Computed values

BaY2Se3 (P-3m1), (10-12) surface / RPBE / adsorption energy of H2O by RPBE: -0.47 eV
Ba2Ta2O7 (Cmcm), (010) surface / RPBE / adsorption energy of H2O by RPBE: -0.46 eV
thallium manganese oxide (Tl2Mn2O7) (#227), (111) slab / RPBE / adsorption energy of H2O by RPBE: -0.24 eV
cobalt tin boride (Co21Sn2B6) (#225), (111) slab, slab: large / RPBE / adsorption energy of H2O by RPBE: -0.36 eV
ScTi3N4 (Cmmm), (201) surface, slab: large / RPBE / adsorption energy of H2O by RPBE: -0.38 eV